First-principles data

tetragonal beryllium gallium aluminum selenide BeGaAlSe4 (space group I-4, #82) by HSE06 -> lowest zone-center optical phonon frequency (negative if imaginary) 96.16 cm-1
rhombohedral GaAlPAs (space group R3m, #160), uniaxially strained by -1% along [0001] by GFN1-xTB (tight binding) -> lowest zone-center optical phonon frequency (negative if imaginary) 58.18 cm-1
trigonal Ti2CN4 (space group P-3m1, #164) by r²SCAN -> lowest zone-center optical phonon frequency (negative if imaginary) 171.1 cm-1
Cu2SiSe3 (space group Imm2) by r²SCAN -> lowest zone-center optical phonon frequency (negative if imaginary) 53.27 cm-1, orientation-averaged phonon thermal conductivity at 300 K 5.103 W/(m·K), direction-averaged lattice contribution to the thermal conductivity at 300 K with every element isotopically pure 5.166 W/(m·K)